Simulation summary

At the r²SCAN+rVV10 level, a surface Mo atom (bonded to H and 10 Mo; level with the adsorbate-free surface's top heavy atom) beside reacted SiH2 (split into SiH (on Mo) and H (on Mo)) on clean (110) surface of molybdenum (coverage 0.89 per nm²) (remark: other products may be lower) shows a bond length d(Mo-H) of 1.96 Å, a minimum Mo–Mo bond length of 2.66 Å and a maximum Mo–Mo bond length of 3.17 Å.